Calculated properties

When a beryllium-on-nickel substitution (Be_{Ni}) in L12 SnNi₃ [#221] (1 of 24 replaced) is calculated with r²SCAN, the substitution energy is 0.1 eV. When a tin-on-scandium substitution (Sn_{Sc}) in rock-salt ScS (1 of 16 replaced) is calculated with AM05 (remark: doubtful: it includes the strain energy of another functional's geometry), the substitution energy is 4.2 eV. When a phosphorus-on-tellurium substitution (P_{Te}) (site 1 of 2) in Zr₃SSe₃Te₂ [#156] (1 of 8 replaced) is calculated with MS-PBEl (remark: doubtful: it includes the strain energy of another functional's geometry), the substitution energy is 1.0 eV. When a tin-on-cadmium substitution (Sn_{Cd}) in sphalerite-type CdSe (1 of 16 replaced) is calculated with GGA-PBEsol, the substitution energy is 1.1 eV.